Within HSE06 ΔSCF on r²SCAN+rVV10 geometries, an N atom (in C11H24HfN3; bonded to 2 C and Hf; one of 2 alike) of reacted HfCp(NMe2)3 (split into C9H17HfN2 (on O) and C2H7N (with H from the slab, with no bond to the surface)) on amorphous HfO2 with a surface OH density of 6.7 nm⁻² (surface coverage 0.84 nm⁻²) (remark: not checked against measurements; one small patch, and a learned potential made the glass; other products may be lower) is found to have a core-level N 1s binding-energy shift relative to N bonded to 2 C and Hf in gaseous HfCp(NMe2)3, a mean over 3 such atoms of -1.48 eV.
An N atom (bonded to 4 Ga at 1.93 to 1.97 Å; 3.9 Å from the defect's centre; 1.4 Å into the GaN from the interface at the Ga face (0001) of GaN) at an O vacancy with added 2 F (charge 0; 0.9 Å into the amorphous SiO2 from the interface at the Ga face (0001) of GaN) in a stack of SiO2 on the polar faces of GaN was studied in r²SCAN ΔSCF on HSE06 geometries (remark: atoms' shifts narrowly missed their lab check; one small model of the interface), where its N 1s CLS vs. the mean BE in the defect-free GaN interior equals -0.13 eV.
An N atom (in C2H6N; bonded to 2 C, and to Ti of the surface) of the adsorbed product of the step Zr(NMe2)4 → Zr(NMe2)3* + NMe2* on bare TiN(100) (coverage 0.86 per nm²) was studied in PBEsol ΔSCF on r²SCAN+rVV10 geometries (remark: not checked against measurements; the program warned about the relaxation's electronic state; the product may have lower forms; the hole is probably overscreened in this small cell), where its N 1s XPS chemical shift vs. N bonded to 2 C and Zr in gas-phase Zr[N(CH3)2]4 (adsorbate-free surface work function added) equals -2.05 eV.
An N atom (in C6H18AlN3; bonded to 2 C and Al; one of 2 alike) of reacted Al(NMe2)3 (inserted into a surface Ge-Si bond) on Si0.5Ge0.5(100)-(2×1):H with one H per dimer atom (surface coverage 0.82 nm⁻²) was studied in r²SCAN ΔSCF on r²SCAN+rVV10 geometries (remark: not checked against measurements; one random arrangement of the alloy; other products may be lower), where its N 1s ΔBE vs. N bonded to 2 C and Al in the gas-phase TDMAA monomer equals -1.36 eV, its initial-state part of the N 1s shift (relative to N bonded to 2 C and Al in gaseous Al(NMe2)3) equals -0.05 eV and its final-state (screening) part of the N 1s shift (relative to N bonded to 2 C and Al in gaseous Al(NMe2)3) equals -1.31 eV.
Within PBEsol ΔSCF on r²SCAN+rVV10 geometries, an N atom (bonded to 2 C and Sn, and to Zr of the surface; one of 2 alike) of intact adsorbed Sn(NMe2)4 on hydroxylated m-ZrO2(-111) slab with 4.5 bridge-bonded OH per nm² of surface (surface coverage 0.75 nm⁻²) (remark: not checked against measurements; a bond of the surface opens) is found to have a XPS chemical shift of N 1s relative to nitrogen bonded to 2 C and Sn in gaseous tetrakis(dimethylamino)tin of -0.49 eV.